crystal & symmetry & system & theory & remark & result \\
\hline
B at the Σ5 (001) twist grain boundary in bcc W & - & interstitial, 1.0 solute atoms per nm² & r²SCAN + Landauer transport & this method missed its lab check on pure metals' clean boundaries; may not be converged & Δγ$_{GB}$ (specific resistance change from the clean GB) -0.24 fΩ m²; resistance-area product 1.77 fΩ m²; average probability of electron reflection 61.0 %; areal Landauer conductance 0.3443 ×10¹⁵ S/m² \\
Pt(111)/wz-AlN(0001)/Pt(111) heterostructure under short-circuit conditions & - & 8 cation planes thick, fcc Pt strained to fit the film, abrupt single-domain model, with 1/3 N removed and 1/3 O added for each outermost cation at its top interface, polarized away from the top interface & LDA on r²SCAN+rVV10 geometries & the same calculation in HSE06 missed its lab check; an electrode reconstructed & electron Schottky barrier height with polarization pointing away from the interface 2.99 eV; electron barrier height for polarization directed toward the interface 3.07 eV; hole barrier Φ$_h$ at the interface with negative bound polarization charge 1.34 eV; p-type SBH (polarization into the interface) 1.26 eV \\
amorphous Ga-Zn oxide (Ga:Zn = 1:5) & - & O atom (neighbours Ga at 1.78 Å (which has 4 O), Ga at 1.83 Å (4 O), Zn at 2.00 Å (4 O)), defect-free, quenched sample 1, 1 eV broadening, energy scale calibrated to ZnO's measured peak & r²SCAN with half a core hole & such values missed their lab check; a learned potential made the glass & oxygen K-edge photoabsorption onset (defined by σ reaching 0.25 Mb) 532.53 eV; center of gravity of the O K-edge absorption from 528 to 548 eV 539.40 eV; O K-edge XAS peak position (1st of 3 peaks) 537.4 eV; hν at the 2nd of 3 O K-edge absorption maxima 540.9 eV; energy of the 3rd of 3 absorption maxima at the oxygen K edge 547.3 eV \\
hydroxylated hexagonal La2O3(0001), with 10.0 OH per nm² & - & C atom (in C6H17HfN2O; bonded to 3 H and C; one of 2 alike) of the adsorbed product of the step O-Hf(NEtMe)3* + H2O → O-Hf(NEtMe)2(OH)* + HNEtMe (earlier: Hf(NEtMe)4 binds at O-H and loses NEtMe as HNEtMe), coverage 0.83 per nm² & r²SCAN on r²SCAN+rVV10 geometries & one of several forms of this termination; the surface is metastable, as it has a lower form; the product may have lower forms & ground-state Bader charge of C 0.02 e; peak-to-peak variation of the initial-state carbon 1s shift among like atoms 0.28 eV \\
a-SiO$_2$ (4.1 OH/nm²) & - & reaction O-H* + O-GaCl2* → (O)2GaCl* + HCl (later ligand exchange; following O-H* + GaCl3 → O-GaCl2* + HCl; the grafted Ga is bonded to one O and one OH of the surface), periodic cell with a 1.45 nm² cross section & RPBE//r²SCAN+rVV10 & not checked against measurements; one patch of a glass that a learned potential made; other bonds change too & energy of reaction including desorption of the gaseous product 1.30 eV; surface reaction energy before desorption of the gaseous product 1.06 eV; ΔE$_{des}$ (gaseous product) 0.24 eV \\
HfZrO4 & Pc & Sc on Hf's site next to Ti on Hf's site, polar orthorhombic phase, Hf and Zr in alternate (001) planes, charge 0, spin 1/2, about C1 symmetry, nucleus: O with 1 Hf at 2.02 Å, 1 Zr at 2.13 Å and 1 Sc at 2.16 Å, 2.71 Å from the atom with the most spin & r²SCAN on HSE06 geometries & a lower, rearranged state exists; the sign means little, as η is near 1 & e²qQ/h for ¹⁷O -0.69 MHz \\
EtOH adsorbed on hydroxylated monoclinic ZrO2(-111), with 2.3 terminal OH, 2.3 bridging OH and 2.3 H2O per nm² & - & non-dissociative adsorption, θ = 0.75 nm⁻² & r²SCAN+rVV10 & - & Bader charge on the adsorbate (net, positive for electron loss) 0.04 e; VL shift upon adsorption -0.51 eV \\
O-vacancy defect near the interface between HfO$_2$ and GaAs(110) & - & interface 1 (upper GaAs(110) against HfO$_2$) + 4.2 Å into a-HfO$_2$, site with 4 bonded Hf & HSE06 & one site in one model; one charge is only metastable; the glass itself may hold the carrier; includes a wider rearrangement of the stack; this method missed its lab check & -1/-2 CTL referenced to the VBM of amorphous HfO$_2$ 5.25 eV; separation between the amorphous HfO$_2$ conduction-band edge and the -1/-2 trap level, E$_C$ − E$_t$ 0.31 eV \\
alpha-Al$_2$O$_3$ & - & vanadium substitutional on Al, q = +1, S = 1/2, approximately C1 symmetry & DD-PBE0 on HSE06 geometries & - & total aluminum spin population 0.01 electrons; total oxygen spin population 0.03 electrons; total vanadium spin population 0.96 electrons \\
amorphous gallium-zinc oxide (1:1 Ga:Zn) & - & Ga atom (bonded to 4 O; 3.83 Å from the defect) at an O vacancy holding one H (charge +1; as H on metal; the missing O was bonded to 2 Ga and 1 Zn; nearest metals Ga at 1.8 Å, Ga at 1.9 Å, Zn at 2.6 Å, Zn at 2.9 Å and Ga at 3.3 Å) & r2SCAN & not checked against measurements; a learned potential made the glass; without the cell's charged background, about 0.2 eV higher per unit of positive charge; with the core hole its sign may differ & Ga 1s binding energy shift without final-state effects, relative to the Ga average in the defect-free film -0.13 eV; Ga 1s BE shift (initial state only, same atom, defective minus pristine) -0.09 eV \\
gas-phase reaction Mo(N(CH3)2)4 + cyclo[NHSiH2NHSiH2] → Mo(cyclo[NSiH2NHSiH2])(N(CH3)2)3 + HN(CH3)2 & - & second reactant: a molecular model of a silazane ring of two Si; surface modeled: silicon nitride & r²SCAN-D4//ωB97X-D3(BJ) & not checked against measurements; a structure keeps a stray imaginary mode & enthalpy change from reactants to products at 298 K 0.9 kJ mol⁻¹ \\
AlN (P63mc) with Sn on 2.78% of the Al sites (1.3×10²¹ cm⁻³) & - & periodic array of neutral dopants, at the undoped r2SCAN lattice, no spin-orbit coupling & r2SCAN & not checked against measurements & computed centroid of the majority-spin Sn s-derived in-gap level, measured from the valence band maximum 3.67 eV; computed onset of the majority-spin Sn s-derived gap state above the VBM 3.48 eV; computed upper edge of the majority-spin tin s level in the band gap above the valence-band maximum 3.75 eV; filling of the majority-spin tin s level in the gap 100 %; localisation on Sn of the majority-spin Sn s defect level in the gap 31 % \\